Calculated properties

With LAK on r2SCAN geometries, we obtain for an In atom (neighbours O at 2.05, 2.15, 2.16, 2.26, 2.26 and 2.29 Å; nearest metal Ga at 3.04 Å; 4.52 Å from the defect) at an O vacancy (charge +1; the missing O was bonded to 1 In, 1 Ga and 1 Zn; nearest metals Ga at 1.8 Å, In at 2.1 Å, Zn at 2.7 Å, Zn at 3.0 Å and Ga at 3.4 Å) in am-InGaZnO₄ (remark: not checked against measurements; a learned potential made the glass; the isotropic part lacks core polarization; this form is never the stable one in HSE06) an A_iso(¹¹⁵In) of 51.6 MHz, a smallest-magnitude principal value of the ¹¹⁵In hyperfine tensor of 51.2 MHz, a ¹¹⁵In hyperfine interaction along the principal axis of second-strongest coupling of 51.3 MHz and a largest-magnitude principal value of the ¹¹⁵In hyperfine tensor of 52.4 MHz.
With HSE06 on r2SCAN geometries, we obtain for an In atom (neighbours O at 2.06, 2.11, 2.13, 2.23 and 2.25 Å; nearest metal In at 3.11 Å; 4.75 Å from the defect) at an O vacancy (charge +1; the missing O was bonded to 2 In and 1 Ga; nearest metals In at 1.5 Å, Ga at 2.6 Å, In at 2.7 Å, Zn at 3.2 Å and In at 4.7 Å) in amorphous In-Ga-Zn oxide (In:Ga:Zn = 4:1:1) (remark: not checked against measurements; a learned potential made the glass; this method's Ga and In couplings were 30 to 70% too small in two measured radicals; the isotropic part lacks core polarization; this form is never the stable one in HSE06) an A_iso(¹¹⁵In) of 37.5 MHz, a smallest-magnitude principal value of the ¹¹⁵In hyperfine tensor of 36.2 MHz, a ¹¹⁵In hyperfine interaction along the principal axis of second-strongest coupling of 36.4 MHz and a largest-magnitude principal value of the ¹¹⁵In hyperfine tensor of 39.9 MHz.